crystal  space group  theory  remark  E_form [eV atom⁻¹]
CaCu2Se2  P-3m1  vdW-DF-C09  -  -0.84
Y2Ni4Ge2SbAs  Amm2  DFT-HSE06  -  -0.80
Ta5Pd2  I4/mmm  SevenNet-0 (machine-learned potential)  -  -0.23
Ba2PtSe  P4/mmm  DFT-r2SCAN  -  -1.56
cubic antiperovskite Ca3GeO  -  DFT-r2SCAN  -  -1.74
Zr2Mo2CN3  Cmmm  DFT-PBEsol  -  -0.90
CrCo3  Pm-3m  DFT-PBEsol  doubtful  0.01
CdMg3Se2STe  Cm  vdW-DF3-opt1  -  -1.05
Hf2AgCu  P4mm  DFT-PBEsol  -  -0.14
SrIn2  I4_1/amd  DFT-PBEsol  -  -0.40
La2Au  P-3m1  SCAN  -  -0.56
AgSb3S6  C2/m  DFT-PBEsol  -  -0.19